First-principles data

* orthorhombic MgSiAs$_2$ (magnesium silicon arsenide) (#33), (120)-oriented surface: r2SCAN surface energy σ 0.66 J m-2
* cubic SnTe$_3$O$_8$ (#206), (100)-oriented surface: r2SCAN+rVV10 surface energy σ 0.82 J m-2
* CaDy2Ta2WN6 (Pnma), (010) surface: r2SCAN surface energy σ 1.78 J m-2
* trigonal Zn$_2$ZrTiN$_4$ (#156), (11$\bar{2}$0)-oriented surface: PBEsol surface energy σ 1.43 J m-2
* rhombohedral Ca$_3$YO$_4$ (#166), (01$\bar{1}$8)-oriented surface: r2SCAN surface energy σ 0.72 J m-2
* trigonal KGa$_3$Al$_2$SnP$_6$ (#156), (0001)-oriented surface: r2SCAN (remark: may be polar) surface energy σ 0.64 J m-2
* tetragonal BaPd$_2$Sb$_2$ (#129), (101)-oriented surface: r2SCAN surface energy σ 0.72 J m-2
* trigonal Mg$_5$Zn$_2$Se$_7$ (#156), (10$\bar{1}$3)-oriented surface: r2SCAN+rVV10 (remark: may be polar) surface energy σ 0.66 J m-2